Ag3BaTe3 (R-3), I-on-Te substitution, 1 in every 12 substituted / HISS / N(E) within ~0.4 eV of EF: 0.428 states/eV per atom
ZrHfBa2F12 (C222) / DFT (PBEsol) / orientationally averaged electronic relative permittivity εr,∞: 2.576 / direction-averaged n(0): 1.605
PbAu2Y2 (P4_2/mnm), Sn-on-Pb substitution, 1 in every 8 substituted / DFT (PBEsol) / N(E) within ~0.4 eV of EF: 0.487 states/eV per atom
Ni3PdMn (C2) / PBEsol+DMFT / highest long-lived on-site d-electron moment in the paramagnetic (PM) phase: 3.638 μB / largest equal-time local magnetic moment of any d shell: 3.778 μB
Y5Ag2In (I4/mcm), neutral In vacancy, 32-atom cell, from the pure elements / DFT (PBEsol) / formation energy E_f: 2.4 eV
Sc4SbS2 (P2_1/m), neutral Sb vacancy, 28-atom cell, chemical potentials of the pure elements / PET-OMat-S (machine-learned potential) / formation energy E_f: 3.0 eV
CuNiSrSi (R3m), (11-20) slab, 6.1-Å-thick slab / optPBE-vdW (remark: doubtful: it includes the strain energy of another functional's geometry) / surface energy γ: 1.1 J/m²
Ta7Mo (P4/mmm), Hf substituting for Mo, 1 in 4 / BEEF-vdW / N(E) within ~0.4 eV of EF: 1.237 states/eV per atom
TaAs2 (I4/mmm), (110) slab, 9.6-Å-thick slab / DFT (r2SCAN) / mean nearest-neighbour (NN) spacing: 2.635 Å / z_max − z_min of the slab's atomic positions: 7.490 Å / smallest interatomic separation: 2.548 Å
Pd2P (Fm-3m) / BEEF-vdW (remark: doubtful: it includes the strain energy of another functional's geometry) / heat of formation: -0.3 eV per atom
FeGeOSe (Pca2_1), free-standing 2D crystal, number of layers: 2 / DFT (r2SCAN) (remark: not the ground state; doubtful: the cells may differ in a second way, such as a distortion that only some of them made, so their differences needn't come from the stated change) / largest atomic spin magnetic moment: 3.480 μB
Zn3MgSi2O8 (C2), neutral Si vacancy, 28-atom host supercell / mTASK / total spin moment per cell: 4 μB / largest atomic spin magnetic moment: 0.800 μB
stannite-type ZnCu2GeS4, Ir-on-Zn substitution, 1 in every 4 substituted / MACE-MPA-0+D3(BJ) (machine-learned potential) / substitution energy: 2.4 eV
BaCaZn (P4/nmm) / PET-OMat-S (machine-learned potential) / heat of formation: -0.1 eV per atom
InAlMgTe4 (Ama2) / hybrid DFT (HSE06) / direction-averaged hole mass mh (harmonic mean): 0.426 m_e / mixing enthalpy with respect to Ama2 MgAl2Te4 and Ama2 MgIn2Te4: 6.126 meV per atom
CsZnBr3 (C2/m), (110) surface, 7.7 Å film / hybrid DFT (HSE06) / calculated VBM–CBM gap: 5.2 eV